Simulation summary

1. monoclinic EuSn(PO4)2 (space group C2/m): DFT (r2SCAN) N(EF) 0.099 per eV per atom
2. orthorhombic HfZr2Ir2In3 (space group Amm2): DFT (r2SCAN) mean Bader effective charge QB of Hf 1.64 e, mean Bader effective charge QB of Zr 1.59 e, mean Bader effective charge QB of Ir -1.93 e, mean Bader effective charge QB of In -0.32 e
3. C8H34Co4N4O18P6 (space group P-1): r2SCAN+rVV10 magnetization M 0.0 μB per atom
4. monoclinic Sr2Pd6ZnSi (space group C2/m): DFT (r2SCAN) free-carrier plasma energy without interband screening 3.47 eV, minimum Drude plasma frequency over polarization directions 2.98 eV, lowest-energy plasmon 9.37 eV, fraction of incident sunlight absorbed by an opaque specimen 46 %, daylight transmittance of a 10 nm film 27 %, spectral width of the hyperbolic regime 0.00 eV
5. monoclinic Ni5Sb2 (space group C2/m): DFT (r2SCAN) shear modulus 57.2 GPa, Young's modulus E 154 GPa, Poisson's coefficient ν 0.35, theoretical density 9.58 g/cm^3, bulk modulus (K) 165 GPa, elastic anisotropy (universal index) 0.40
6. orthorhombic Hf3Rh4Ge2Si2 (space group Immm): DFT (r2SCAN) mean Hf Bader volume 13.6 Å^3, mean Rh Bader volume 17.7 Å^3, mean Ge Bader volume 18.9 Å^3, mean Si Bader volume 11.9 Å^3
7. tetragonal Ca2FeRuB2 (space group P-4m2): r2SCAN+rVV10 fractional change in magnetic moment per fractional change in volume -0.98, bulk modulus (K) 41.8 GPa
8. orthorhombic SrYAgTe2Se (space group Cmcm): r2SCAN+rVV10 a-axis hole mass mh,a 0.37 m₀, hole effective mass along b 0.61 m₀, effective mass of holes in the c direction 1.1 m₀
9. tetragonal Rh5Cu (space group P4/mmm): DFT (r2SCAN) 4d orbital population per Rh atom (occupied states) 8.2, EF-referenced center of mass of the occupied Rh 4d partial DOS -3.06 eV, 3d orbital population per Cu atom (occupied states) 9.7, EF-referenced center of mass of the occupied Cu 3d partial DOS -2.76 eV
10. tetragonal ordered Cs0.5Rb0.5TlCl4 (space group I-4): hybrid DFT (HSE06) calculated min. direct gap 3.86 eV, calculated Eg (with SOC) 3.84 eV, calculated minimum vertical band gap in the presence of SOC 3.84 eV
11. monoclinic CaW(PO4)2 (space group C2/m): r2SCAN+U ΔE_hull 5 meV per atom, theoretical density 4.54 g/cm^3
12. CaP2O6 (space group Cc): DFT (r2SCAN) elastic constant C44 41.0 GPa, elastic constant C55 45.9 GPa, elastic constant C66 40.3 GPa, elastic constant C15 16.5 GPa, elastic constant C25 -12.3 GPa, elastic constant C35 20.3 GPa
13. D022 NbAl3 (space group I4/mmm): DFT (r2SCAN) 4d orbital population per Nb atom (occupied states) 4.8, EF-referenced center of mass of the occupied Nb 4d partial DOS -2.21 eV, 3p orbital population per Al atom (occupied states) 2.1, EF-referenced center of mass of the occupied Al 3p partial DOS -3.84 eV
14. Cs2CuMnI6 (space group I4/mmm): r2SCAN+U+rVV10 saturation magnetization 0.12 T
15. tetragonal Ta4SiB (space group P4/mcc): DFT (r2SCAN) incompressibility 242 GPa
16. tetragonal Ru4IrGa5 (space group P4/mmm): DFT (r2SCAN) density of states at the Fermi energy including spin-orbit interaction 0.70 per eV per atom